Task: estimate the r2SCAN+rVV10 result for interstitial N at the coincidence interface of Al-terminated θ-CuAl2(001) with two sheets of graphene (one solute atom per 1.08 nm², matched at 3:20 surface cells, rotated by 15°, graphene strained by 3.5% and -0.4%) (remark: not checked against measurements; an idealized interface, with no sites tried inside the graphene; may not be fully relaxed).
Answer: free-surface segregation energy from an interstitial site in bulk CuAl2 (negative if bound) (solute on the graphene fracture surface) 5.57 eV